Calculations on La on the Hf sublattice at the (011) twin boundary of monoclinic HfO2 (charge -1, GB area of 1.13 nm² per solute atom) with HSE06 (remark: not checked against measurements; no finite-size charge correction; the two grains differ in potential) yield a minimum segregation energy over all sites, relative to a substitutional site in bulk HfO2 (negative if bound) of -1.42 eV.